Computed values

With r²SCAN+D3(BJ), we obtain for zircon (ZrSiO4) ((110)-plane biaxial strain: +1.5%) a low-frequency dielectric constant of 13. As measured, unstrained ZrSiO4 (zircon, I41/amd) has a static permittivity of 12 (293 K).
With DFT-LDA, we obtain for Cs2SnI3Br [I4mm, no. 107] (remark: doubtful) a lowest zone-center optical phonon frequency (negative if imaginary) of -25.26 cm-1.
Calculations on KNaCdSn [F-43m, no. 216] with r2SCAN meta-GGA yield a D_calc of 4.507 g/cm³, a mean nearest-neighbor separation of 3.274 Å, an a-axis lattice constant of 7.560 Å and an average Cd-site bond length (8 nearest neighbors) of 3.274 Å.
With SevenNet-0 (machine-learned potential), we obtain for Nb2TaV3 [R-3m] an enthalpy of formation of 0.1 eV per atom.
Calculations on ordered Cd0.5Mg0.5S0.5Se0.5 [P-4m2, no. 115] with TASK yield an electron band mass of 0.25 m_0.
With HSE06 hybrid DFT, we obtain for ordered In0.8Ga0.2P [I-4, no. 82] (-3% uniaxial deformation along [100]) (remark: without LO-TO splitting) a highest optical phonon frequency at Γ of 363 cm-1.
With HSE06 hybrid DFT, we obtain for Al2In [Pmmn, no. 59] (remark: doubtful: it includes the strain energy of another functional's geometry) an enthalpy of formation of 0.1 eV per atom.
Calculations on ReCrB2 [Amm2, no. 38] with HSEsol yield a calculated energy band gap of 0.0 eV.
With r²SCAN+SOC, we obtain for Li2TlCl3 [Immm, no. 71] an electron band mass of 0.66 m_0.
Calculations on Ta (tantalum metal) [Im-3m, no. 229] (+2.4% uniaxial deformation along [111]) with r2SCAN meta-GGA yield a ρ0λ within the basal plane of 4.403 10⁻¹⁶ Ω m², an out-of-plane (c-axis) ρλ product of 4.273 10⁻¹⁶ Ω m², an E_strain of 5.496 meV/atom and a uniaxial stress (tension positive) of 4.613 GPa.
Calculations on SrMg2BiSb [Cmcm, no. 63] with optB88-vdW yield a calculated energy band gap of 0.3 eV.
With GGA-PBEsol, we obtain for In6BiSb2Te2Se [C2/m, no. 12] an atomic volume of 28 A^3/atom.
Calculations on TaAgCo2 [P4/mmm, no. 123] (constrained to the TaAgAl2 lattice) with GGA-PBEsol yield a density of states within about 0.2 eV of the Fermi energy of 1.047 states/eV per atom, a mean carrier speed at the Fermi energy of 3.582 10⁵ m/s, a direction-averaged ωp of 5.369 eV, an ωp (basal plane) of 5.860 eV, a free-carrier plasma energy in the c direction of 4.218 eV and a product of resistivity and electron mean free path, averaged over directions of 7.755 10⁻¹⁶ Ω m².
With GGA-PBEsol, we obtain for Sr2CaMg6Sb6 [P-31m] an enthalpy of formation of -0.7 eV per atom.
Calculations on Ba2ZnIn [Fm-3m, no. 225] with PET-OMAD-S (machine-learned potential) yield an atomic volume of 35 A^3/atom.
Calculations on Ca2Zn3Se4Te [Imm2] with PET-MAD-S 1.6+D3(BJ) (machine-learned potential) yield an atomic volume of 28 A^3/atom.